crystal	system	functional	remark	Ga 1s binding energy shift without final-state effects, relative to the Ga average in the defect-free film [eV]	defect-induced initial-state shift in the Ga 1s binding energy of the same atom [eV]
amorphous InGaZnO4 (cooled at 3 K/ps)	Ga atom (bonded to 4 O; 2.31 Å from the defect) at interstitial H (charge +1; as a hydroxyl; nearest metals Ga at 2.3 Å, Ga at 2.6 Å, In at 2.8 Å, In at 3.1 Å and In at 3.1 Å)	r2SCAN meta-GGA	not checked against measurements; a learned potential made the glass; without the cell's charged background, about 0.2 eV higher per unit of positive charge; with the core hole its sign may differ	0.51	0.28